the gas-phase reaction TeMe(OiPr) → TeMe + OiPr was studied in ωB97M-V//PBE0-D3(BJ) (remark: not checked against measurements; spin-orbit coupling is treated only roughly), where its bond dissociation enthalpy at 298 K equals 211.6 kJ/mol, its Gibbs energy of reaction at 298 K and 1 bar equals 163 kJ/mol, its Gibbs energy of reaction at 500 K and 1 bar equals 128 kJ/mol and its Gibbs energy of reaction at 700 K and 1 bar equals 93 kJ/mol.
Within ωB97M(2)//PBE0-D3(BJ), the gas-phase reaction CdMe2 → CdMe + Me (remark: the same calculation in ωB97M-V missed its lab check) is found to have a bond dissociation enthalpy at 298 K of 266.8 kJ/mol.
Within ωB97M-V//PBE0-D3(BJ), the gas-phase reaction WCl2(NMe2)4 → WCl2(NMe2)3 + NMe2 (remark: not checked against measurements) is found to have a bond dissociation enthalpy at 298 K of 169.9 kJ/mol, a Gibbs energy of reaction at 298 K and 1 bar of 108 kJ/mol, a Gibbs energy of reaction at 500 K and 1 bar of 67 kJ/mol and a Gibbs energy of reaction at 700 K and 1 bar of 28 kJ/mol.
Within r2SCAN-D4//PBE0-D3(BJ), the gas-phase reaction Ge(acnac)2 → Ge(acnac) + acnac (acnac: 4-methylamino-3-penten-2-onato) (remark: not checked against measurements) is found to have a bond dissociation enthalpy at 298 K of 285.8 kJ/mol.